Computed values

With HSE06//r2SCAN+rVV10, we obtain for the removal of one surface atom as SiBr3(g) on originally adsorbate-free Si(100) with buckled dimer rows in p(2×2) order, with 5.1 HBr nm⁻² added by adsorption (lateral cell area of 1.18 nm²) (remark: not checked against measurements; a rebuilt layer, which a real surface needn't reach; an upper bound) an energy required for removal at the least strongly held site found, any ligands being taken from the surface of 2.62 eV. Calculations on a periodically ordered alloy containing 1 O_N per 8 N lattice sites in AlN in P6₃mc (wurtzite-type Al₈N₇O, charge-neutral Cm cell, (101̄0)[1̄21̄0] shear with the remaining stresses relaxed to zero) with r2SCAN (remark: the cell distorts with no load, and only one orientation of that was followed) yield a strain along the plane normal under 1.4% shear of 0.2 %, a strain along the plane normal under 3.5% shear of 0.4 %, a strain along the plane normal under 7% shear of 0.9 %, a strain along the plane normal under 10.5% shear of 1.6 %, a strain along the plane normal under 14% shear of 2.3 % and a strain along the plane normal under 17.5% shear of 2.9 %. Calculations on Br₂ adsorbed on the clean m-ZrO₂(1̄11) surface (adsorbed as the whole molecule, 0.75 per square nanometre) with RPBE-D3//r2SCAN+rVV10 (remark: not checked against measurements; at best metastable, as a reacted form is lower in r2SCAN+rVV10) yield an adsorbate binding energy Eb (more negative = stronger binding) of -0.67 eV. Calculations on a C atom (in C12H10Co2O6; bonded to 3 C and Co) of reacted dicobalt hexacarbonyl tert-butylacetylene (rearranged) on bare monoclinic-phase HfO₂ (1̄11) substrate (adsorbed at an areal density of 0.76/nm²) with PBEsol ΔSCF on r2SCAN+rVV10 geometries (remark: not checked against measurements; other products may be lower; less sure, as electrons probably drifted into a level that the hole pulls down) yield a core-level C 1s binding-energy shift (relative to C bonded to 2 C and 2 Co in gaseous CCTBA) of -0.02 eV. Calculations on the RhF₆/RhAl(110) adsorption system (Al/Rh-terminated, 3.0 CH₃CH(CH₂)CH₃/nm² preadsorbed) (simulation cell of 1.01 nm² in the surface plane) with optB88-vdW//rev-vdW-DF2 (remark: the same calculation in rev-vdW-DF2 missed its lab check on clean surfaces; it may split as it lands) yield an adsorption energy ΔE_ads (exothermic negative) of -7.72 eV. With HSE06 (relaxed in HSE06), we obtain for H interstitial in amorphous SnO₂ (structure 2, 156 atoms per cell) (remark: a learned potential made the glass; not checked against measurements; the RPA puts such levels lower in energy) an Ec − E(+1/-1) between the ground-state sites of the two charge states (q = -1: hydride only) of -1.28 eV and a (+1/-1) charge transition level below the conduction band minimum, between the most stable site of each charge state of -0.57 eV. With r2SCAN+rVV10, we obtain for a parallel bilayer of GaSe with its upper layer shifted 1/6 of the cell's long diagonal from AbbA AbbA stacking (at -2% biaxial strain, sites lettered from the bottom, anions in capitals, AbbA BccB is at 1/3) (remark: not checked against measurements) an E − E(AbbA BccB) of 37.30 meV per unit cell, a perpendicular distance between facing atomic planes of neighbouring layers of 3.683 Å and a potential step (top vacuum minus bottom vacuum) of -2.6 mV. Calculations on the octahedral-to-trigonal-bipyramidal coordination change from singlet [GaBr₂(H₂O)₄]⁺ to singlet [GaBr₂(H₂O)₃]⁺ in water (reaction balanced with liquid water) with PBE0-D3(BJ)/SMD//B3LYP-D4 with no outer waters (remark: not checked against measurements) yield a standard Gibbs free energy change at 25 °C of 2.1 kJ mol⁻¹. With TASK, we obtain for interstitial oxygen close to the interface of o-Hf₀.₅Zr₀.₅O₂(100) with amorphous SiO₂ (0.8 Å into amorphous SiO₂ from interface 2, bonded to 1 O + 1 Si at charge +2 and to 1 Hf + 2 Si at charge -2) (remark: one site in one model; shallow levels aren't counted; includes a wider rearrangement of the stack; its rebonding leaves an atom further out short of a bond) a q_stable at EF = E_VBM of orthorhombic Hf₀.₅Zr₀.₅O₂ of 2 e and a lowest-energy charge state with the Fermi level at the conduction-band minimum of orthorhombic Hf₀.₅Zr₀.₅O₂ of -2 e. Calculations on the fifth transition state in the aqueous cleavage of the Ge-O bond of GeF3-OSi(OH)3 (a cluster model of a silicate of Ge) by OH⁻ (3 further explicit waters, etchant at 1 mol/L, associative path; at this point: H transfer) with B3LYP-D4/C-PCM yield an internuclear distance of the scissile Ge–O bond to the leaving group of 1.974 Å and a magnitude of the imaginary frequency ν‡ of 332 cm^-1. With HSE06 on r2SCAN geometries, we obtain for a Ga atom (bonded to 5 O at 1.90 to 2.06 Å) in amorphous In-Ga-O with In:Ga = 1:5 (pristine, quenched model 7) (remark: such values missed their lab check; a learned potential made the glass) a quadrupole interaction constant C_Q of the ⁷¹Ga nucleus of 13.4 MHz. Calculations on F at a vacancy of Ni near Ni on Al's site in Ni₂Al₃ in P3̄m1 (substituting one 2d Al atom) with LAK + defect scattering theory (remark: not checked against measurements; another form has nearly the same energy) yield an isotropic average of the dilute-limit defect resistivity per at.% of 39.7 μΩ cm per at.%. Calculations on the (Si_B–C_B) defect complex in BN in F4̄3m (net charge +1, electron spin 1/2, roughly Cs local symmetry) with PBEsol on HSE06 geometries (remark: this charge is never the stable one) yield a N↑ − N↓ summed over all B atoms of 0.21 electrons, a N↑ − N↓ summed over all C atoms of 0.52 electrons, a N↑ − N↓ summed over all N atoms of 0.26 electrons and a N↑ − N↓ summed over all Si atoms of 0.01 electrons. Calculations on an intralayer B interstitial in free-standing monolayer InSe with r2SCAN+rVV10 (remark: the same atoms are lower as another defect; not checked against measurements) yield a binding energy of the free neutral atom to the sheet (positive if bound) of 2.50 eV. With RPBE//r2SCAN+rVV10, we obtain for the reaction Hf(CO)* + CO(g) → Hf(CO)2* at a top Hf atom (originally bonded to 6 F) on amorphous HfOF2 (1.39 nm² cell) (remark: not checked against measurements; a state may be metastable; one site of one small amorphous model) a reaction energy of the ligand's uptake of -0.27 eV. With r2SCAN, we obtain for an O atom (bonded to 3 In; to 4 In without the defect; 2.77 Å from the defect) at interstitial H (charge -1; as a hydroxyl; nearest metals In at 2.5 Å, In at 2.7 Å, In at 2.8 Å, In at 2.9 Å and In at 2.9 Å) in In₂O₃ (amorphous) (remark: such values missed their lab check; a learned potential made the glass; it may ionize in a larger cell; metals trap two of the electrons, and in HSE06 such forms are almost never as stable as charge +1; includes a lasting rearrangement of the glass) a nuclear quadrupole coupling constant C_Q of ¹⁷O of 5.16 MHz and an EFG asymmetry parameter η of 0.10. With r2SCAN + one-dimensional multiphonon theory with HSE06 coupling, we obtain for the (V_Zn–Ga_Zn) defect complex in InGaZnO₄ in P2/m (ordered cations, spin moment of 1 μB in the 0 charge state and 0 μB in the -1 charge state) (remark: one charge is never the lowest (negative U); from an extrapolated curve; near or past the s-wave limit, so it only shows fast capture; such values missed their lab check badly, and real capture can be far faster) a direct multiphonon hole capture cross-section at 300 K, charge state -1 of 7.3e-15 cm². With r2SCAN+rVV10, we obtain for an M-phase (P21/c) Hf₀.₅Zr₀.₅O₂ (111) film with 6 layers of metal ions and vacuum on both sides (Hf/Zr alternating plane by plane, clean surfaces, 2 substitutional Y at Hf sites with 1 O vacancy in a 49 Å² lateral cell, dopants in the surface cation layer) (remark: not checked against measurements) a mean change on doping in the bond vectors of cation layer 1, counted from the face near the dopants of 0.41 Å, a mean change on doping in the bond vectors of cation layer 2, counted from the face near the dopants of 0.18 Å, a mean change on doping in the bond vectors of cation layer 3, counted from the face near the dopants of 0.04 Å, a mean change on doping in the bond vectors of cation layer 4, counted from the face near the dopants of 0.01 Å, a mean change on doping in the bond vectors of cation layer 5, counted from the face near the dopants of 0.00 Å and a mean change on doping in the bond vectors of cation layer 6, counted from the face near the dopants of 0.00 Å. With binary-encounter-Bethe (BEB) theory on G0W0 levels//ωB97X-D3(BJ), we obtain for gaseous InCl2(SMe) (name: dichloro(methanethiolato)indium) (remark: not checked against measurements) a total electron-impact ionization cross section at 10 eV of 0.0181 Å², a total electron-impact ionization cross section at 12 eV of 0.574 Å², a total electron-impact ionization cross section at 15 eV of 2.98 Å², a total electron-impact ionization cross section at 20 eV of 7.18 Å², a total electron-impact ionization cross section at 30 eV of 12.6 Å² and a total electron-impact ionization cross section at 50 eV of 16.9 Å². Calculations on Sb_Ta substitutional defect in amorphous Ta₅₀N₃₂O₁₈ (averaged over the different sites) with r2SCAN (remark: not checked against measurements; a learned potential made the glass; some hops differ from the host atom's; sites were chosen for an easy hop of the host's atom) yield an attractive interaction energy with a neighbouring Ta vacancy (negative if repulsive) of 0.17 eV. With LDA on r2SCAN+rVV10 geometries, we obtain for a ferroelectric Pca2_1 HfO₂(001) film sandwiched between Ti-terminated TiN(111) electrodes under short-circuit conditions (8 cation planes thick, rock-salt TiN strained to fit the film, abrupt single-domain model, polarization counted from cubic fluorite, with 1/2 F added for each outermost cation at its top interface) (remark: not checked against measurements; such voltages were far off in lab checks, mostly with the wrong sign) a built-in bias Vbi (TE minus BE electron barrier, D = 0) of -0.09 V. With r2SCAN+rVV10, we obtain for the reaction O-TaCl3(OH)* + H2O → O-TaCl2(OH)2* + HCl (co-reactant's ligand exchange; following O-H* + TaCl5 → O-TaCl4* + HCl and then O-TaCl4* + H2O → O-TaCl3(OH)* + HCl; the grafted Ta is bonded to one O and one OH of the surface) on α-cristobalite SiO2(101) with 4.9 single silanols per nm² (1.63 nm² cell) (remark: not checked against measurements; includes a rearrangement of the surface) a ΔE_ads of the pre-reaction complex (negative when bound) of -1.08 eV. Calculations on interstitial H in amorphous In-Si oxide (In:Si = 5:1) (mean over sites) with HSE06 (remark: a learned potential made the glass; not checked against measurements; leaves out levels buried in the valence band, so may be too shallow; some of its traps are shallow in r2SCAN, and may ionise in a larger cell) yield a filled Kohn–Sham defect state relative to the conduction-band bottom, charge -1, hydroxyl neighbouring two trapped electrons of -0.68 eV. With PBEsol, we obtain for the band of the symmetric N-H stretch of hydrogen-bonded NH2 bonded to Si (one mode per cell) at the reacting site after the step N-H* + SiMe3(NMe2) → N-SiMe3* + HNMe2 on Si₃N₄ (amorphous, surface NH₂: 4.3 nm⁻², surface NH: 4.3 nm⁻²) (lateral cell size 1.2 nm²) (remark: not checked against measurements; one small patch, and a learned potential made the glass; the product may have lower forms; rough, from few k-points) an in-plane infrared intensity Ix + Iy per cell of 690 km/mol. With RPBE//rev-vdW-DF2, we obtain for the reaction MoH2(EtCp)2* → MoH2(cyclo[C(CHCH3)CHCHCHCH])(EtCp)* + H* on Mo(110) precovered with 9.1 NH per nm² (1.75 nm² cell) (remark: the layer rearranges into a higher form than its reference, and a lower one may exist; an adsorbate's ring lies on the surface, and has nearly left its metal; the layer has a lower arrangement that the search missed; the reactant is unbound in this method, so this means little) an activation energy from the adsorbed reactant of 0.73 eV. With PBE0-D3(BJ) on r2SCAN+rVV10 geometries, we obtain for the reaction Si-CH3 + HBr → Si-Br + CH4 of one molecule with one Si-CH3 bond in porous organosilicate glass (SiCOH) with two methyl groups to three Si (modelled as Si27C18O45H54) (at one 1.84 Å bond picked as typical, with the attacked Si bonded to 3 O and 1 C, and the leaving C to 3 H and 1 Si at angles of 110°, 110° and 112° to the bond) (remark: the glass is a bond-switching model) a computed HOMO–LUMO gap at Γ of the initial molecule-free cell of 7.70 eV, a computed reactant-state energy gap of the cell at the Gamma point (molecule alongside) of 7.43 eV, a computed Γ-point band gap of the cell at the transition state of 5.64 eV and a computed zone-center band gap of the reacted supercell of 7.63 eV. Calculations on a substitutional vanadium atom in diamond (C) (charge -1, spin 1, about Td symmetry, nucleus: C with 4 C at 1.52 to 1.55 Å, 3.92 Å from the atom with the most spin, mean of 12 alike) with HSE06 yield a smallest-magnitude principal value of the ¹³C hyperfine tensor of -0.19 MHz, an intermediate-magnitude principal value of the ¹³C hyperfine tensor of -0.25 MHz, a largest-magnitude principal value of the ¹³C hyperfine tensor of 0.75 MHz and a core spin-polarisation contribution to the ¹³C Fermi contact term of -0.03 MHz. Calculations on one Re atom on a free-standing trigonal-prismatic (1H) MoS₂ monolayer with two adjacent S top-bottom pairs missing with r2SCAN+rVV10 (remark: this method missed its lab check; at its deepest site the atom has taken the place of one Mo, which it pushed off) yield an Eb at the lowest-energy site, relative to the free atom (positive = bound) of 5.91 eV, a relative energy of the deepest site (zero: Re atom in its bulk) of 2.05 eV and an energy of the lowest-energy site referenced to the adatom on the pristine sheet of -4.22 eV. Calculations on the reaction Al(CH3CH(CH2)CH3)(hfac)* → Al(hfac)* + CH3CH(CH2)CH3* on Al/Cu-terminated η2-CuAl(001) (axes b < c < a) (hfac: hexafluoroacetylacetonate) with RPBE//rev-vdW-DF2 (remark: this method puts whole depositions too far uphill) yield a reaction energy E_rxn, non-interacting separate adsorbates of 0.66 eV. With r2SCAN, we obtain for Mo₂C in Pbcn (ζ-Fe₂N structure, a < c < b, shear along [001] on (100), remaining stresses relaxed to zero) a lowest Christoffel eigenvalue ρv² over all propagation directions at 15.8% shear strain of 14.8 GPa. With optB86b-vdW on r2SCAN geometries, we obtain for interstitial Li in TiSi in Pnma (remark: not checked against measurements) an E_sol(Li) vs. bulk Li of 2.65 eV. With HISS, we obtain for a missing O atom near the SiO₂-on-4H-SiC interface on the polar faces (model 3) (depth 0.8 Å in a-SiO₂ from interface 1, on Si-face 4H-SiC (0001)) (remark: one site in one model; one charge is only metastable; the carrier is trapped on other atoms nearby; the same calculation in HSE06 missed its lab check) a trap energy ET − EV for the 0/-1 transition, with EV of 4H-SiC of 3.98 eV.